Q: What does RPBE//rev-vdW-DF2 give for CH3CH2I adsorbed on Ru(0001) precovered with 1.9 (EtCp) per nm² (1.59 nm² cell) (remark: the same calculation in rev-vdW-DF2 missed its lab check on clean surfaces)?
A: The energy of adsorption (negative = exothermic) is -0.06 eV.

Task: estimate the r2SCAN+rVV10 result for one Ar atom in Si28B24N54C8H10 model of amorphous SiBCN with 8 at.% hydrogen (remark: not checked against measurements; the glass is a bond-switching model).
Answer: median permeation activation energy EP (5 cells, maximum along the most favorable pathway through the glass, measured from the free gas) 1.52 eV and ZPVE-corrected permeation energy barrier (top of the easiest percolation path through the glass, free gas taken as zero, median over 5 cells) 1.54 eV

Task: estimate the DFT-HSE06 result for an arsenic–aluminum defect pair (As_Si–Al_Si) in quartz (silicon dioxide) (No. 154) (charge +1, spin 1/2, about C1 symmetry, nucleus: Al with 4 O at 1.68 to 1.81 Å, part of the defect, 1.81 Å from the atom with the most spin) (remark: HSE06, which gave the structure, may spread the hole too far).
Answer: spin-up minus spin-down electron count in the atom's Voronoi cell -0.013 electrons, atomic s spin population ρs (PAW sphere) -0.003 electrons, atomic p spin population ρp (PAW sphere) -0.007 electrons and d-orbital spin population in the atom's PAW sphere -0.004 electrons

Task: estimate the harmonic transition-state theory on r2SCAN+rVV10//rev-vdW-DF2 result for the surface reaction NH3_ads + I_ads → NH2_ads + HI_ads on Al-terminated θ-CuAl2(001) (remark: the same calculation in rev-vdW-DF2 missed its lab check on barriers; the barrier may be too low, as DFT didn't follow the whole path; a lower minimum lies just before the saddle).
Answer: base-10 logarithm of the per-site forward rate constant in s⁻¹ at 200 °C and unit coverages -6.3, base-10 logarithm of the per-site forward rate constant in s⁻¹ at 300 °C and unit coverages -2.6 and base-10 logarithm of the per-site forward rate constant in s⁻¹ at 400 °C and unit coverages -0.1